Simulation summary

HSE06 hybrid DFT gives a nearest-neighbor Al_{Hf}–Va_{O} pair in orthorhombic hafnium dioxide (space group Pca21, No. 29) (charge +2, spin 1/2, on the O site with 4 Hf at a mean 2.18 Å, about C1 symmetry, nucleus: Hf with 7 O at 2.05 to 2.28 Å, 3.7 Å from the atom with the most spin) (remark: the electron may be partly the host's own) a Voronoi spin population of the atom of -0.001 electrons and a d-orbital spin population in the atom's PAW sphere of -0.001 electrons.
DD-PBE0 on HSE06 geometries predicts that Au_{Si} in zincblende SiGe (space group F-43m, No. 216) (an ordered alloy, charge 0, spin 1/2, about Cs symmetry, nucleus: Si with 4 Ge at 2.39 to 2.40 Å, 4.64 Å from the atom with the most spin, mean of 2 alike) (remark: not the lowest state that a search found; the ground state is unsure; sensitive to the k-mesh) has a Voronoi spin population of the atom of 0.021 electrons.
DD-PBE0 on HSE06 geometries gives Re_{Si} in 4H-silicon carbide (space group P63mc, No. 186) (4H polytype, charge +1, spin 1, on the quasi-cubic site of Si, about C3v symmetry, nucleus: Si with 4 C at 1.88 to 1.90 Å, 3.16 Å from the atom with the most spin, mean of 9 alike) a Voronoi spin population of the atom of 0.024 electrons.
PBEsol on HSE06 geometries gives a nearest-neighbor Ag_{Zn}–In_{Zn} pair in zinc(II) oxide (charge +1, spin 1/2, about C1 symmetry, nucleus: Ag with 4 O at 2.06 to 2.38 Å, part of the defect and with the most spin) a Voronoi spin population of the atom of 0.332 electrons.